Simulation summary

With r2SCAN+rVV10, we obtain for an F atom (bonded to Mo, and to Zn of the surface; one of 3 alike) of intact adsorbed MoF6 on unfunctionalized (10-10) face of ZnO in the wurtzite structure (coverage = 0.75/nm2) (remark: at best metastable, as a reacted form is lower; a bond of the surface opens) a bond length F-Mo of 2.06 Å, a bond length F-Zn (to the surface) of 2.09 Å and a height above the adsorbate-free surface's top heavy atom of 1.5 Å.